formula	space group	case	theory	remark	result
LuY2Cu	P4/mmm, No. 123	at the lattice parameters of LaY2Cu	r²SCAN	-	resistivity–mean free path product in the basal plane 13.03 10⁻¹⁶ Ω m²; ρλ figure of merit for c-axis transport 35.71 10⁻¹⁶ Ω m²
TaRhAu2	P4/mmm	on the lattice of TaRhNi2	r²SCAN	-	resistivity–mean free path product in the basal plane 7.538 10⁻¹⁶ Ω m²; ρλ figure of merit for c-axis transport 7.703 10⁻¹⁶ Ω m²
HfPdAl2	P4/mmm, No. 123	at the lattice parameters of HfPdGa2	GGA-PBEsol	-	resistivity–mean free path product in the basal plane 11.88 10⁻¹⁶ Ω m²; ρλ figure of merit for c-axis transport 11.86 10⁻¹⁶ Ω m²
In (indium)	I4/mmm, No. 139	uniaxial [001] strain of +1%	GGA-PBEsol	-	resistivity–mean free path product in the basal plane 7.490 10⁻¹⁶ Ω m²; ρλ figure of merit for c-axis transport 6.965 10⁻¹⁶ Ω m²
SrIr5	P6/mmm	-	r²SCAN	doubtful	resistivity–mean free path product in the basal plane 8.490 10⁻¹⁶ Ω m²
La2AsSe	P4/mmm, No. 123	-	r²SCAN	-	resistivity–mean free path product in the basal plane 20.82 10⁻¹⁶ Ω m²; ρλ figure of merit for c-axis transport 20.97 10⁻¹⁶ Ω m²
YRuAl	P-6m2	-	r²SCAN	-	resistivity–mean free path product in the basal plane 9.026 10⁻¹⁶ Ω m²; ρλ figure of merit for c-axis transport 25.32 10⁻¹⁶ Ω m²
TaNb2Mo3	P4/mmm, No. 123	-	GGA-PBEsol	-	resistivity–mean free path product in the basal plane 6.320 10⁻¹⁶ Ω m²; ρλ figure of merit for c-axis transport 7.207 10⁻¹⁶ Ω m²; isotropic Poisson ratio (VRH) 0.330; longitudinal wave velocity of the polycrystalline aggregate 5.692 km s⁻¹; transverse elastic wave velocity in the polycrystal 2.864 km s⁻¹; Debye temperature from elastic wave velocities 377.1 K
TiCoAgCu	P4mm, No. 99	at a pressure of 6 GPa	GGA-PBEsol	-	resistivity–mean free path product in the basal plane 9.491 10⁻¹⁶ Ω m²; ρλ figure of merit for c-axis transport 23.60 10⁻¹⁶ Ω m²
PdPt3	I4/mmm, No. 139	-	GGA-PBEsol	-	resistivity–mean free path product in the basal plane 4.231 10⁻¹⁶ Ω m²; ρλ figure of merit for c-axis transport 4.826 10⁻¹⁶ Ω m²
TaNbMoAl	P4mm, No. 99	-	r²SCAN	-	resistivity–mean free path product in the basal plane 12.77 10⁻¹⁶ Ω m²; ρλ figure of merit for c-axis transport 21.91 10⁻¹⁶ Ω m²
PdAu	R-3m, No. 166	-	r²SCAN+D3(BJ)-ATM	-	resistivity–mean free path product in the basal plane 8.206 10⁻¹⁶ Ω m²; ρλ figure of merit for c-axis transport 13.86 10⁻¹⁶ Ω m²
Nb4VMo	P-3m1, No. 164	-	GGA-PBEsol	-	resistivity–mean free path product in the basal plane 5.749 10⁻¹⁶ Ω m²; ρλ figure of merit for c-axis transport 5.207 10⁻¹⁶ Ω m²; isotropic Poisson ratio (VRH) 0.419; longitudinal wave velocity of the polycrystalline aggregate 5.234 km s⁻¹; transverse elastic wave velocity in the polycrystal 1.955 km s⁻¹; Debye temperature from elastic wave velocities 260.2 K
SrLaCu2P2	P-3m1	-	GGA-PBEsol	-	resistivity–mean free path product in the basal plane 19.23 10⁻¹⁶ Ω m²; ρλ figure of merit for c-axis transport 242.6 10⁻¹⁶ Ω m²; isotropic Poisson ratio (VRH) 0.231; longitudinal wave velocity of the polycrystalline aggregate 5.335 km s⁻¹; transverse elastic wave velocity in the polycrystal 3.157 km s⁻¹; Debye temperature from elastic wave velocities 385.5 K
RuCuGa2	P4/mmm, No. 123	at the lattice parameters of RuIrGa2	r²SCAN	-	resistivity–mean free path product in the basal plane 8.670 10⁻¹⁶ Ω m²; ρλ figure of merit for c-axis transport 12.34 10⁻¹⁶ Ω m²
CaZnAgSi2	I-4m2, No. 119	-	GGA-PBEsol	-	resistivity–mean free path product in the basal plane 18.54 10⁻¹⁶ Ω m²; ρλ figure of merit for c-axis transport 20.63 10⁻¹⁶ Ω m²; isotropic Poisson ratio (VRH) 0.253; longitudinal wave velocity of the polycrystalline aggregate 5.507 km s⁻¹; transverse elastic wave velocity in the polycrystal 3.168 km s⁻¹; Debye temperature from elastic wave velocities 400.2 K
Zr2PtH2	I4/mmm	-	GGA-PBEsol	-	resistivity–mean free path product in the basal plane 7.756 10⁻¹⁶ Ω m²; ρλ figure of merit for c-axis transport 9.699 10⁻¹⁶ Ω m²; isotropic Poisson ratio (VRH) 0.392; longitudinal wave velocity of the polycrystalline aggregate 4.567 km s⁻¹; transverse elastic wave velocity in the polycrystal 1.923 km s⁻¹; Debye temperature from elastic wave velocities 277.8 K
Mg2LaInSi	I4mm, No. 107	-	GGA-PBEsol	-	resistivity–mean free path product in the basal plane 20.91 10⁻¹⁶ Ω m²; ρλ figure of merit for c-axis transport 10.99 10⁻¹⁶ Ω m²; isotropic Poisson ratio (VRH) 0.289; longitudinal wave velocity of the polycrystalline aggregate 4.578 km s⁻¹; transverse elastic wave velocity in the polycrystal 2.496 km s⁻¹; Debye temperature from elastic wave velocities 289.9 K
La2AsTe	P4/mmm, No. 123	-	r²SCAN	-	resistivity–mean free path product in the basal plane 21.41 10⁻¹⁶ Ω m²; ρλ figure of merit for c-axis transport 22.79 10⁻¹⁶ Ω m²
SrCu3Si2	P6/mmm	-	GGA-PBEsol	-	resistivity–mean free path product in the basal plane 12.53 10⁻¹⁶ Ω m²; ρλ figure of merit for c-axis transport 9.469 10⁻¹⁶ Ω m²; isotropic Poisson ratio (VRH) 0.277; longitudinal wave velocity of the polycrystalline aggregate 5.314 km s⁻¹; transverse elastic wave velocity in the polycrystal 2.953 km s⁻¹; Debye temperature from elastic wave velocities 391.1 K
LaPt	P6_3/mmc, No. 194	-	GGA-PBEsol	-	resistivity–mean free path product in the basal plane 18.84 10⁻¹⁶ Ω m²; ρλ figure of merit for c-axis transport 10.20 10⁻¹⁶ Ω m²
LiGa2Ge	P4/mmm, No. 123	-	r²SCAN	-	resistivity–mean free path product in the basal plane 8.554 10⁻¹⁶ Ω m²; ρλ figure of merit for c-axis transport 6.523 10⁻¹⁶ Ω m²; isotropic Poisson ratio (VRH) 0.361; longitudinal wave velocity of the polycrystalline aggregate 3.827 km s⁻¹; transverse elastic wave velocity in the polycrystal 1.783 km s⁻¹; Debye temperature from elastic wave velocities 234.5 K
IrCu3	P-6m2	-	GGA-PBEsol	-	resistivity–mean free path product in the basal plane 5.929 10⁻¹⁶ Ω m²; ρλ figure of merit for c-axis transport 10.68 10⁻¹⁶ Ω m²; isotropic Poisson ratio (VRH) 0.336; longitudinal wave velocity of the polycrystalline aggregate 4.962 km s⁻¹; transverse elastic wave velocity in the polycrystal 2.465 km s⁻¹; Debye temperature from elastic wave velocities 356.6 K
CaNi3Zn2	P6/mmm	on the lattice of CaNi3Al2	GGA-PBEsol	-	resistivity–mean free path product in the basal plane 21.05 10⁻¹⁶ Ω m²; ρλ figure of merit for c-axis transport 6.869 10⁻¹⁶ Ω m²